Computed values

crystal & case & functional & remark & result \\
\hline
gaseous CH2FCF3⁻ & doublet, much stretched, anion of: 1,1,1,2-tetrafluoroethane & ωB97X-D3(BJ) & the ion is at best metastable & shortest carbon–fluorine distance 1.354 Å; shortest carbon–hydrogen distance 1.076 Å; r(C-C) 1.451 Å \\
gaseous CHF2CHF⁻ & singlet, in loosely held pieces, anion of: 1,2,2-trifluoroethyl radical & ωB97X-D3(BJ) & - & shortest carbon–fluorine distance 1.365 Å; r(C-C) 1.324 Å; shortest carbon–hydrogen distance 1.085 Å \\